First-principles data

HSE06 gives the (010) surface of Ag5In4 (P-1) (9.1 Å film) a theoretical bandgap energy of 0.0 eV.

r²SCAN+SOC predicts that La2Rh3AuSb4 (C222) has a DOS within ~0.4 eV of EF of 0.465 states/eV per atom.

r²SCAN+rVV10 predicts that Ca2Cu3(10-10) surface (P-3m1) (10.6 Å slab) has a workfunction of 3.2 eV.

mBEEF predicts that Ru2Rh2Co (Immm) has a total magnetic moment per atom of 0.4 μ_B/atom.

HSE06 gives SrRuAgP (P4/nmm) a DOS within ~0.2 eV of EF of 0.335 states/eV per atom.

SCAN+rVV10 predicts that a Hg-for-Ga substitution (HgGa) (12-fold site) in Ca3Zn2Ga9 (C2/m) (1-in-18 replacement) has a DOS within ~0.4 eV of EF of 0.315 states/eV per atom.

PBEsol gives Fe6Co3PtNi2 (P4/mmm) a DOS within ~0.4 eV of EF of 0.998 states/eV per atom, an electron spin polarization in an energy window around EF of -52.97 % and a max. atomic spin moment ms of 2.766 μ_B.

PET-MAD-S 1.6 (machine-learned potential) predicts that Sn3Si11C2 (P3m1) has a B0 of 87 GPa.

PBEsol predicts that CaNi3 (R-3m) has a DOS within ~0.4 eV of EF of 1.108 states/eV per atom, an electron spin polarization in an energy window around EF of -25.04 % and a max. atomic spin moment ms of 0.329 μ_B.

r²SCAN gives Cs4AcY3Te8 (C2/m) a mean Ac–neighbor distance (6 nearest neighbors) of 3.309 Å and a mean Y–neighbor distance (6 nearest neighbors) of 3.142 Å.

MS1 gives MgVI4 (P2/m) a max. atomic spin moment ms of 2.650 μ_B.

r²SCAN gives Pd3Ni4(11-20) surface (R3m) (3.9 Å slab) a surface energy γ of 1.9 J/m².

PBEsol gives Ag4AlGaB2S8 (C2) (remark: doubtful: it relaxed to a cell whose proportions differ from the given one's by over 8%) an effective mass of electrons of 0.21 mₑ.

BEEF-vdW predicts that Ti3W4(0001) surface (R-3m) (12.7 Å slab) has a workfunction of 4.7 eV.

PBEsol gives CaCdV2O7 (C2) a B0 of 84 GPa.

PET-OMat-S (machine-learned potential) predicts that a neutral S interstitial (S_i) in 2H-chromium disulfide (Cr-rich environment, 24 atoms per supercell) (remark: doubtful: it includes the strain energy of another functional's geometry) has a formation energy E_f of 3.2 eV.